DFT results

Crystal; Symmetry; System; Method; Remark; Result
platinum replacing one titanium atom 1.3 Å below the silicon-terminated (021) face of C49-TiSi₂; -; axes a < c < b, Pt relaxes off the site; RPBE on rescaled rev-vdW-DF2 geometries; "the same calculation in rev-vdW-DF2 missed its lab check on pure metals; the real surface would probably be partly covered by its own adatoms"; "reaction energy ΔE for host + Pt(s) → Pt-substituted host + Ti(s) 0.92 eV; solute segregation energy (zero at the corresponding site 4.5 Å deep, negative where this site is more stable) -1.31 eV"
hafnium zirconate; #7; Ti_Hf defect, polar orthorhombic phase, Hf and Zr in alternate (001) planes, charge +1, spin 1/2, about C1 symmetry, nucleus: Hf with 7 O at 2.02 to 2.52 Å, 4.66 Å from the atom with the most spin; r2SCAN on HSE06 geometries; a lower, rearranged state exists; net spin within the atom's Voronoi cell 0.000 electrons